Ag2 S2 Si1 Te2 Zn1 (C2) was studied in HSE, where its computed E_gap equals 1.6 eV. Within QSGW, Li7 O6 Ta1 (R3) (uniaxial strain ∥ [0001]: -1.2%) is found to have a computed E_gap of 8.2 eV. As4 O2 S3 Se1 (P1) was studied in HSE06+D3(BJ), where its computed E_gap equals 1.6 eV. Au1 Pd1 Zn1 (I4mm) (+0.75% isotropic strain within the (001) plane) was studied in MS-PBEl, where its computed E_gap equals 0.0 eV. Within HSE06+D3(BJ), RuNO2F6 (Cmmm) is found to have a computed E_gap of 3.6 eV. hexagonal BaBr₂ (P-62m) was studied in revPBE0, where its computed E_gap equals 5.8 eV. RbHgBiBr3Cl3 (P1) was studied in DFT-LDA, where its computed E_gap equals 2.6 eV. Al5 As2 P3 (R3m) (-1.2% isotropic strain within the (0001) plane) was studied in SCAN0, where its computed E_gap equals 2.8 eV. Within r²SCAN, Ca2 Mg1 N2 (C2/m) (at the lattice parameters of Ca₂MnN₂) is found to have a computed E_gap of 0.3 eV. Within B1WC, La1 Mn1 O6 Sb1 (P312) is found to have a computed E_gap of 3.8 eV. Within HSE, Ag1 Al1 In1 Mg1 (Cm) (at the lattice parameters of MgAgInGa) is found to have a computed E_gap of 0.0 eV. Co2 Fe1 N1 Pd1 (P4/mmm) was studied in HSE12s, where its computed E_gap equals 0.0 eV. monoclinic Ba₂BiSbO₆ was studied in DFT-LDA, where its computed E_gap equals 1.7 eV. Al2 As1 In3 Sb4 (R3m) (-1% isotropic strain within the (0001) plane) was studied in r²SCAN, where its computed E_gap equals 0.0 eV. Ag1 F3 Sn1 (P1) was studied in ωB97X, where its computed E_gap equals 7.4 eV. Within GGA-PBEsol, Ba1 In3 Mg1 (I-4m2) (+1% isotropic strain within the (001) plane) is found to have a computed E_gap of 0.0 eV.